Calculations on H–I bond scission of HI* to H* + I* over the Al termination of Ni2Al3(10-11) with rev-vdW-DF2 (remark: the saddle is mainly another motion than the bond's breaking) yield a TS I···H distance (bond cleavage) of 1.71 Å, a ν‡ (magnitude of the imaginary frequency, fixed slab) of 62 cm^-1, a net Bader charge of the adsorbate at the transition state of -0.23 e and a zero-point energy contribution to the forward activation barrier of -0.02 eV. With rev-vdW-DF2, we obtain for the reaction HI* → H* + I* on Co/Si-terminated CoSi(100) precovered with 6.0 I per nm² (1.17 nm² cell) a TS I···H distance (bond cleavage) of 1.93 Å, a ν‡ (magnitude of the imaginary frequency, fixed slab) of 741 cm^-1, a net Bader charge of the adsorbate at the transition state of -0.23 e and a zero-point energy contribution to the forward activation barrier of -0.08 eV.